Computed values

titanium tin oxide (TiSnO4) (Cm, #8), antisite tin on the titanium sublattice (Sn_Ti), site 2a at 0 0 0, in the growth that favours it most
functional: r²SCAN with HSE06 band edges
remark: Its formation energy is below zero at every Fermi level, so either the crystal takes up this defect in bulk, or a competing phase that would limit it isn't listed
formation energy with the Fermi level at midgap: -0.11 eV

Cu2SiSe1.875S1.125 (Cc, #9), randomly mixed alloy
functional: DFT (r2SCAN)
cell volume per atom: 19 Å³ per atom